1. WZrS2Te2 [P-6m2, #187], arsenic-on-tellurium substitution, 1 out of 8: rVV10 lattice constant a 3.587 Å, lattice constant c 12.99 Å, mean distance from the doped site to its 3 nearest neighbours 2.561 Å, change in volume per atom -1.558 %
2. HfTiSi4(110) surface [F222, #22], 8.5 Å thin film: DFT (PBE) mean distance to the nearest neighbour 2.544 Å, distance between the film's outermost nuclei 7.737 Å, shortest distance between two atoms 2.459 Å
3. NiAg2Cu2Al5 [Cm, #8]: DFT (PBEsol) lattice constant a 12.13 Å, lattice constant b 4.089 Å, lattice constant c 7.168 Å, density 6.057 g/cm³, mean distance to the nearest neighbour 2.461 Å, β of the conventional cell 124.1 °
4. GeCrTe3, free-standing 2D crystal: DFT (PBEsol) largest spin moment on one atom 2.794 μB